When CaPtSiGe2 in I4mm ((110) plane strained biaxially by +2.4%) is calculated with SCAN, the near-Fermi-level density of states (DOS, window half-width ≈ 0.2 eV) is 0.295 states/eV per atom, the strain-induced change in total energy is 9.349 meV per atom and the average in-plane stress (σxx + σyy)/2 (tensile > 0) is 3.454 GPa.

We ran PBEsol on CaNb2Ir2 in I4/mmm and found that its near-Fermi-level density of states (DOS, window half-width ≈ 0.2 eV) is 0.526 states/eV per atom, its G_VRH is 53.62 GPa, its Young's modulus (Voigt–Reuss–Hill average) is 144.7 GPa, its elastic stiffness constant C11 is 242.4 GPa, its elastic stiffness constant C12 is 127.2 GPa and its elastic stiffness constant C13 is 120.3 GPa.

We ran PBEsol on VAgGa in P4/nmm and found that its near-Fermi-level density of states (DOS, window half-width ≈ 0.2 eV) is 0.466 states/eV per atom, its G_VRH is 57.39 GPa, its Young's modulus (Voigt–Reuss–Hill average) is 151.1 GPa, its elastic stiffness constant C11 is 191.0 GPa, its elastic stiffness constant C12 is 132.1 GPa and its elastic stiffness constant C13 is 103.8 GPa.

When SrMgSn2Al in I-4m2 is calculated with r2SCAN, the near-Fermi-level density of states (DOS, window half-width ≈ 0.2 eV) is 0.314 states/eV per atom, the direction-averaged ωp is 4.240 eV, the in-plane Drude plasma frequency is 3.217 eV, the intraband plasma energy for polarisation parallel to the c axis is 5.764 eV, the mean ρ0 × λ over crystal directions is 22.75 10⁻¹⁶ Ω m² and the ρλ figure of merit for basal-plane transport is 35.11 10⁻¹⁶ Ω m².

When Mo3Al5 in Fmm2 (on the lattice of Ti3Al5) is calculated with SCAN, the near-Fermi-level density of states (DOS, window half-width ≈ 0.2 eV) is 0.444 states/eV per atom.

When Hf2NbAlC4 in Pmmm is calculated with LDA, the near-Fermi-level density of states (DOS, window half-width ≈ 0.2 eV) is 0.137 states/eV per atom.

We ran r2SCAN+rVV10 on Ru2AlSi in Fm-3m (+0.5% strain applied along the [110] axis) and found that its near-Fermi-level density of states (DOS, window half-width ≈ 0.2 eV) is 0.392 states/eV per atom and its mean Fermi velocity ⟨vF⟩ is 6.646 10⁵ m/s.

We ran PBEsol on Pd3In2 in I4/mmm (cell parameters taken from Pd3Al2) and found that its near-Fermi-level density of states (DOS, window half-width ≈ 0.2 eV) is 0.312 states/eV per atom.

We ran LDA on CaCuAl in P4/nmm and found that its near-Fermi-level density of states (DOS, window half-width ≈ 0.2 eV) is 0.515 states/eV per atom.

We ran BLYP on MgRhSi in P-62m (cell parameters taken from MgRhGa) and found that its near-Fermi-level density of states (DOS, window half-width ≈ 0.2 eV) is 0.413 states/eV per atom.

We ran PBEsol on Sc3Cu2Zn in P4/mmm and found that its near-Fermi-level density of states (DOS, window half-width ≈ 0.2 eV) is 0.738 states/eV per atom.

When HfTiSn2 in P4/mmm is calculated with HSE06, the near-Fermi-level density of states (DOS, window half-width ≈ 0.2 eV) is 0.361 states/eV per atom and the mean Fermi velocity ⟨vF⟩ is 5.000 10⁵ m/s.

When Zn3SnS2Se2 in Cmmm is calculated with r2SCAN+SOC, the near-Fermi-level density of states (DOS, window half-width ≈ 0.2 eV) is 0.149 states/eV per atom.

When CdHg2MnS4 in Cm is calculated with optB88-vdW (remark: not the ground state), the near-Fermi-level density of states (DOS, window half-width ≈ 0.2 eV) is 0.034 states/eV per atom, the electron spin polarization in an energy window around EF is 87.74 % and the maximum spin magnetic moment on a single atom is 4.237 Bohr magnetons.

When CaYPt2 in P4/mmm (+1.5% uniaxial strain along [001]) is calculated with HSE06, the near-Fermi-level density of states (DOS, window half-width ≈ 0.2 eV) is 0.424 states/eV per atom, the strain-induced change in total energy is 1.266 meV per atom and the uniaxial stress (tension positive) is 1.543 GPa.

We ran HSE06 on CaGa3Ge in Cm and found that its near-Fermi-level density of states (DOS, window half-width ≈ 0.2 eV) is 0.226 states/eV per atom.

When Co4GeSi in P4/mmm (cell parameters taken from Pt4GeSi) is calculated with AM05, the near-Fermi-level density of states (DOS, window half-width ≈ 0.2 eV) is 1.861 states/eV per atom, the electron spin polarization in an energy window around EF is -75.13 % and the maximum spin magnetic moment on a single atom is 0.872 Bohr magnetons.

When CuAl2-type Ta2Ni in I4/mcm ((100) plane strained biaxially by -2%) is calculated with r2SCAN+SOC, the near-Fermi-level density of states (DOS, window half-width ≈ 0.2 eV) is 0.837 states/eV per atom, the strain-induced change in total energy is 14.86 meV per atom and the average in-plane stress (σxx + σyy)/2 (tensile > 0) is -7.983 GPa.

When WAlSe4 in Cmmm is calculated with HSE06, the near-Fermi-level density of states (DOS, window half-width ≈ 0.2 eV) is 0.467 states/eV per atom.

When D022 VAl3 ((110) biaxial strain, ε∥ = +1%, ε⊥ = 0) is calculated with r2SCAN-L, the near-Fermi-level density of states (DOS, window half-width ≈ 0.2 eV) is 0.236 states/eV per atom, the mean Fermi velocity ⟨vF⟩ is 1.980 10⁵ m/s, the strain-induced change in total energy is 2.788 meV per atom and the average in-plane stress (σxx + σyy)/2 (tensile > 0) is 3.362 GPa.

When BaMgAl in I4/mmm (+2% strain applied along the [110] axis) is calculated with LDA, the near-Fermi-level density of states (DOS, window half-width ≈ 0.2 eV) is 0.750 states/eV per atom.

We ran BLYP on SrMgScPt2 in I-4m2 and found that its near-Fermi-level density of states (DOS, window half-width ≈ 0.2 eV) is 0.470 states/eV per atom.

When WNi3 in I4/mmm is calculated with HSE06, the near-Fermi-level density of states (DOS, window half-width ≈ 0.2 eV) is 0.512 states/eV per atom and the mean Fermi velocity ⟨vF⟩ is 4.134 10⁵ m/s.

When AlNiCu2 in Pmm2 is calculated with LDA, the near-Fermi-level density of states (DOS, window half-width ≈ 0.2 eV) is 0.371 states/eV per atom and the mean Fermi velocity ⟨vF⟩ is 6.236 10⁵ m/s.

We ran PBEsol on AgAlTe2 in Pmn21 and found that its near-Fermi-level density of states (DOS, window half-width ≈ 0.2 eV) is 0.029 states/eV per atom, its G_VRH is 15.36 GPa, its Young's modulus (Voigt–Reuss–Hill average) is 41.36 GPa, its Poisson's ratio (Voigt–Reuss–Hill average) is 0.346, its polycrystalline longitudinal sound velocity is 3.488 km s⁻¹ and its speed of sound (shear waves, polycrystal) is 1.691 km s⁻¹.

We ran r2SCAN on MgNb2Ni3 in P4/mmm ((001) plane strained biaxially by +1.6%) and found that its near-Fermi-level density of states (DOS, window half-width ≈ 0.2 eV) is 0.765 states/eV per atom, its strain-induced change in total energy is 5.157 meV per atom and its average in-plane stress (σxx + σyy)/2 (tensile > 0) is 3.353 GPa.

When rhombohedral Sb in R-3m ((10-10) plane strained biaxially by +3%) is calculated with HSE06, the near-Fermi-level density of states (DOS, window half-width ≈ 0.2 eV) is 0.056 states/eV per atom, the strain-induced change in total energy is 10.17 meV per atom and the average in-plane stress (σxx + σyy)/2 (tensile > 0) is 1.671 GPa.

We ran SOGGA on ZrGa2 in Cmcm and found that its near-Fermi-level density of states (DOS, window half-width ≈ 0.2 eV) is 0.604 states/eV per atom.

We ran PBEsol on Y2B in R-3m and found that its near-Fermi-level density of states (DOS, window half-width ≈ 0.2 eV) is 1.765 states/eV per atom and its mean Fermi velocity ⟨vF⟩ is 1.791 10⁵ m/s.

When BaPdSiGe2 in I4mm (+3% biaxial strain in the (100) plane, other dimensions held) is calculated with MS0, the near-Fermi-level density of states (DOS, window half-width ≈ 0.2 eV) is 0.386 states/eV per atom, the strain-induced change in total energy is 18.41 meV per atom and the average in-plane stress (σxx + σyy)/2 (tensile > 0) is 4.259 GPa.

When Ba2LiAuAs2 in P-6m2 ((10-10) plane strained biaxially by -2%) is calculated with r2SCAN, the near-Fermi-level density of states (DOS, window half-width ≈ 0.2 eV) is 0.018 states/eV per atom, the strain-induced change in total energy is 6.821 meV per atom and the average in-plane stress (σxx + σyy)/2 (tensile > 0) is -2.073 GPa.

When Ti2SiGe in Pmmm is calculated with PBEsol, the near-Fermi-level density of states (DOS, window half-width ≈ 0.2 eV) is 0.587 states/eV per atom, the mean Fermi velocity ⟨vF⟩ is 3.827 10⁵ m/s, the direction-averaged ωp is 5.034 eV and the mean ρ0 × λ over crystal directions is 10.42 10⁻¹⁶ Ω m².